{"compound": "TaOs3", "space_group": "Pm-3m", "method": "r2SCAN", "net spin moment [Bohr magnetons per atom]": 0.0}
{"compound": "InO(OH)", "space_group": "Pmn21", "method": "r2SCAN+rVV10", "net spin moment [Bohr magnetons per atom]": 0.0}
{"compound": "K2Ag2HfTe4", "space_group": "C222", "method": "r2SCAN+rVV10", "volume per atom [Å^3/atom]": 33}
{"compound": "chalcopyrite CuGaTe2", "space_group": "I-42d", "method": "HSE06+D3", "computed Eg^dir [eV]": 1.58, "computed Eg^SOC [eV]": 1.33, "volumetric mass density [g/cm3]": 6.15, "ΔE vs. competing phases [meV/atom]": -46, "measured": "band gap 1.18 eV (chalcopyrite), band gap 1.24 eV (chalcopyrite, direct), density 5.99 g/cm³ (chalcopyrite)"}
{"compound": "cubic RbCaF3", "method": "G₀W₀@r2SCAN, before the exciton", "computed G0W0 band gap without excitonic effects [eV]": 11.03}
{"compound": "Ni7O8", "space_group": "Fm-3m", "method": "r2SCAN", "volume per atom [Å^3/atom]": 9}
{"compound": "ScPtGa", "space_group": "Pnma", "method": "r2SCAN", "B0 [GPa]": 135}
{"compound": "NaScSi2O6 pyroxene", "method": "HSE06", "computed Eg^dir [eV]": 7.25}
{"compound": "Fe3Al2Si", "space_group": "P-3m1", "method": "r2SCAN", "enthalpy of formation [eV per atom]": -0.2}
{"compound": "Nd11Cu4In9", "space_group": "Cmmm", "method": "r2SCAN", "rigidity modulus [GPa]": 28, "Young's modulus (Y) [GPa]": 72}
{"compound": "Ca2Al7", "space_group": "R-3m", "method": "r2SCAN", "rigidity modulus [GPa]": 33, "Young's modulus (Y) [GPa]": 84}
{"compound": "Cu2Au5", "space_group": "C2/c", "system": "(001) surface", "method": "r2SCAN", "surface energy σ [J m-2]": 1.0}
{"compound": "ZrTi2S", "space_group": "Cmcm", "method": "PBEsol", "computed band gap [eV]": 0.0}
{"compound": "CsTe4", "space_group": "P21/c", "method": "r2SCANh", "net spin moment [Bohr magnetons per atom]": 0.0}
{"compound": "RbYMnWO6", "space_group": "P21", "method": "r2SCAN+U", "volumetric mass density [g/cm3]": 5.97, "ΔE vs. competing phases [meV/atom]": 27}
{"compound": "La3Al5O12", "space_group": "Ia-3d", "system": "gap: HSE06, wavelength: 589, thickness: 500", "method": "r2SCAN", "computed EP at the smallest direct gap [eV]": 0.00}